DFT results

LDA predicts that antiperovskite Mn3ZnN (space group Pm-3m) has a magnetization M of 0.6 μB/atom.
r2SCAN gives BiMnRu2 (space group Fm-3m) a magnetization M of 1.0 μB/atom.
PBEsol0 gives F6GaInMn (space group P312) (biaxial ε_∥ = -3%, (0001) plane) a magnetization M of 0.6 μB/atom.
HSE06 predicts that CuFe2IO6 (space group R3) has a magnetization M of 0.0 μB/atom.